With DFT-HSE06, we obtain for cubic CuBC4N4 in P-43m, No. 215 a calculated band gap of 4.82 eV. With DFT-HSE06, we obtain for monoclinic BaCa2(AsO4)2 in C2/c, No. 15 a calculated band gap of 5.81 eV. With DFT-HSE06, we obtain for P4Se3S3 in Pmc21 a calculated band gap of 0.81 eV. Calculations on Mg8ScIr7F48 in R-3 with DFT-HSE06 yield a calculated band gap of 0.00 eV. Calculations on monoclinic hafnium vanadium oxide (HfVO4) in P2/c, No. 13 with DFT-HSE06 yield a calculated band gap of 2.78 eV. With r2SCAN+rVV10, we obtain for Ca2WO5 in Pnma a calculated band gap of 3.21 eV. Calculations on tetragonal BiSbO4 in I41/a, No. 88 with G0W0 with spin-orbit coupling yield a calculated band gap of 3.84 eV. With DFT-HSE06, we obtain for monoclinic SrZnB2O5 in C2, No. 5 a calculated band gap of 5.61 eV.